| Crystal | Space group | Method | Result | experiment |
|---|---|---|---|---|
| orthorhombic beryllium manganese iodide Be2MnI6 | No. 72 | r2SCAN+U | maximum on-site magnetic moment 4.46 Bohr magnetons; volume magnetization μ0M 0.00 T; energetic preference for ferromagnetism over the lowest-lying alternative ordering -100 meV per magnetic atom | - |
| orthorhombic manganese(III) fluoride (MnF3) | No. 74 | r2SCAN+U | maximum on-site magnetic moment 3.47 Bohr magnetons; volume magnetization μ0M 0.84 T; magnitude of the spin polarisation of the Fermi-level density of states 100 %; energetic preference for ferromagnetism over the lowest-lying alternative ordering 117 meV per magnetic atom | MnF3 (monoclinic, C2/c): ordered moment 4 μB (for Mn, 4.2 K) |